Simulation summary

Q: What does transition-state theory on r2SCAN+rVV10 with PBEsol's prefactor give for a single Ru adatom at an A step (with a square microfacet), with Sn in every third site of its edge, of Ru(0001) (remark: this method missed its lab check on barriers; the adatom is metastable, as it's lower once it enters or rearranges the surface; functionals disagree on its spin; the slab's magnetism may be an artefact; the added element's arrangement is assumed)?
A: The rate per path of descending the step by a hop (25 °C) is 0.11 s⁻¹, the rate per path of descending the step by a hop (100 °C) is 61 s⁻¹, the rate per path of descending the step by a hop (250 °C) is 80000 s⁻¹ and the rate per path of descending the step by a hop (400 °C) is 4.3e+06 s⁻¹.

Q: What does transition-state theory on r2SCAN+rVV10 give for a single Cu adatom at an A-type step on Cu(111) with Ge in every other edge site (remark: this method missed its lab check on barriers; the added element's arrangement is assumed)?
A: The rate per path of descending the step by a hop (25 °C) is 130000 s⁻¹, the rate per path of descending the step by a hop (100 °C) is 3.6e+06 s⁻¹, the rate per path of descending the step by a hop (250 °C) is 1.6e+08 s⁻¹ and the rate per path of descending the step by a hop (400 °C) is 1.3e+09 s⁻¹.

Q: What does transition-state theory on RPBE with r2SCAN+rVV10's prefactor give for a single Ir adatom at a B step (with a triangular microfacet), with Ag in every second site of its edge, of Ir(111) (remark: the same calculation in r2SCAN+rVV10 missed its lab check on barriers; the adatom is metastable, as it's lower once it enters or rearranges the surface; the added element's arrangement is assumed)?
A: The rate per path of descending the step by a hop (25 °C) is 2e-13 s⁻¹, the rate per path of descending the step by a hop (100 °C) is 2.3e-08 s⁻¹, the rate per path of descending the step by a hop (250 °C) is 0.013 s⁻¹ and the rate per path of descending the step by a hop (400 °C) is 21 s⁻¹.